DFT results

When Cd$_{3}$MgS$_{3}$Se in P3m1 is calculated with SCAN0, the computed bandgap energy is 2.9 eV.
When Al$_{4}$N$_{3}$P in Cm is calculated with HISS, the computed bandgap energy is 1.9 eV.
We ran vdW-DF-cx on CuNi$_{2}$Sn in P4/mmm and found that its computed bandgap energy is 0.0 eV.
When C$_{2}$Ti$_{3}$Zn MAX phase is calculated with HSE06, the computed bandgap energy is 0.0 eV.
We ran evGW0@r²SCAN on AuGeSc in F-43m and found that its computed bandgap energy is 0.4 eV.
When AgIn$_{4}$Ni in P4/mmm (P = 3 GPa) is calculated with HISS, the computed bandgap energy is 0.0 eV.
When BaBiISr in R3m is calculated with HISS, the computed bandgap energy is 1.7 eV.
We ran HSE12s on A15 V3Ga in Pm-3n and found that its computed bandgap energy is 0.0 eV. Experimentally, it has a band gap of 0 eV (β, Cr3Si type, a metal, no gap).
We ran r²SCAN+D3(BJ)-ATM on BiGaO$_{3}$ in Cm (P = 12 GPa) (remark: doubtful: the cell may not be fully relaxed) and found that its computed bandgap energy is 2.3 eV.
When Be$_{2}$SeTe in I-42d is calculated with HSE06, the computed bandgap energy is 3.0 eV.
We ran r2SCAN on Ir$_{3}$Mg in Imm2 and found that its computed bandgap energy is 0.0 eV.
When Mg4STe3 in Pmm2 is calculated with GW (G₀W₀@r²SCAN), the computed bandgap energy is 3.3 eV.
When Cu$_{2}$InO$_{4}$Sc in C2/m is calculated with HSE06, the computed bandgap energy is 2.5 eV.
When Al$_{3}$Ga$_{3}$Ni$_{4}$V$_{2}$ in I4/mmm is calculated with BEEF-vdW, the computed bandgap energy is 0.0 eV.
We ran r²SCAN+rVV10 on CdI2-type HfS$_{2}$ (under uniaxial strain of +1.2% in the [1-100] direction) and found that its computed bandgap energy is 1.3 eV. Experimentally, unstrained HfS2 (P-3m1) has a band gap of 2.0 eV (indirect).
When triclinic indium aluminum gallium selenide (In2AlGaSe4) in P1 (-1.6% (001) biaxial strain) is calculated with r2SCAN, the computed bandgap energy is 0.7 eV.